Crystal; Space group; Case; Theory; Remark; Result
Cr₅WOs₂S₈; No. 1; -; r²SCAN; -; "volumetric mass density 7.872 g/cm^3; mean distance to the closest neighbouring atom 2.271 Å; lattice parameter a 6.119 Å; lattice constant b 6.145 Å; length of lattice vector c 6.215 Å; average distance d_avg from W to the 5 nearest atoms 2.447 Å"
Ba₂Pt₃PdGa₄; No. 21; neutral palladium on the gallium site (PdGa) (site 1 of 3), 30-atom cell, from the pure elements; r²SCAN+SOC; doubtful: it includes the strain energy of another functional's geometry; formation energy E_f 0.64 eV
C15 NbCo₂; -; substitutional magnesium impurity at the cobalt site (MgCo), 1 in 16; r²SCAN; -; substitution energy 1.11 eV
Rb₂KPdF₆; No. 87; -; r²SCAN+rVV10; -; density of states within about 0.4 eV of the Fermi energy 0.285 states/eV per atom